- Mo2CSi [P6_3/mmc], lattice fixed to that of Ti2CSi: hybrid DFT (HSE06) lowest zone-centre optic mode frequency (negative when imaginary) 58.84 cm⁻¹
- La3O4At [P4/mmm]: DD-PBE0+SOC calculated Eg 3.55 eV
- SrInSiH [P3m1]: r2SCAN+rVV10 (remark: doubtful: it includes the strain energy of another functional's geometry) E_form -0.42 eV per atom
- Fe3PtPd2 [Cmmm]: DFT (PBEsol) average volume per atom 13.3 A^3/atom
- V2WC2 [R3m]: DFT (PBEsol) lowest zone-centre optic mode frequency (negative when imaginary) 123.7 cm⁻¹, phonon contribution to the basal-plane electrical resistivity at 300 K 31.89 μΩ-cm, c-axis resistivity due to electron-phonon scattering at 300 K 22.62 μΩ-cm, total EPC strength λ 0.767, electron mean free path (EMFP) at 300 K 2.861 nm
- SrOs2O6 [P-31m]: HSE12 lowest zone-centre optic mode frequency (negative when imaginary) -89.52 cm⁻¹
- Ta2NiAl3 [P6_3/mmc], P = 10 GPa: DFT (r2SCAN) volume change -4.837 %
- SrCaN4 [C2], +2% [010] uniaxial strain, lateral dimensions fixed: hybrid DFT (HSE06) calculated Eg 0.00 eV